formula & symmetry & method & result \\
\hline
KBrF2 & R-3m, rhombohedral & HSE06 & calculated smallest direct gap 4.40 eV; calculated E_gap with SO coupling 4.16 eV; calculated direct gap E_g,dir with spin-orbit coupling included 4.24 eV \\
Sr8As2N3 & C2/m, monoclinic & r²SCAN+rVV10 & number of electrons outside the atoms per formula unit 0.28 \\
NpSb2 & Cmce, orthorhombic & r²SCAN+rVV10 & N(E_F) with SOC 0.32 per eV per atom \\
Rb2LiPSe4 & Fddd & r²SCAN+rVV10 & hole effective mass along b 0.99 mₑ; effective hole mass parallel to a 1.2 mₑ; c-axis hole mass m_h,c 3.7 mₑ \\
Li5AtCl4 & P3m1, trigonal & r²SCAN+SOC & energy separation of the spin-split valence bands 0.00 meV; spin-orbit-induced spin splitting in the conduction band 2 meV; CB spin-splitting coefficient α 0.13 eV Å \\
CuMgPdF6 & P4_2nm, tetragonal & r²SCAN+U & largest local spin moment inside an integration sphere 1.40 Bohr magnetons; avg. spin splitting (VBM − 1 eV to VBM) 0.073 eV; mean spin-splitting energy over the first 1 eV of the unoccupied bands 0.063 eV; min E(other magnetic orders) − min E(altermagnetic orders) 0.1 meV per magnetic atom \\
Na4Au2SbP & Amm2 & r²SCAN shifted to the HSE06 gap & n (E ∥ a, λ = 589 nm) 1.92; b-axis refractive index at 589 nm 3.00; n (E ∥ c, λ = 589 nm) 4.25 \\
NbRhZn2 & Pmmn & r²SCAN & 4d orbital population per Nb atom (occupied states) 4.6; niobium 4d band centre (filled states only, Fermi level at zero) -2.69 eV; 4d orbital population per Rh atom (occupied states) 8.4; rhodium 4d band centre (filled states only, Fermi level at zero) -3.38 eV; 3d orbital population per Zn atom (occupied states) 9.9; zinc 3d band centre (filled states only, Fermi level at zero) -7.73 eV \\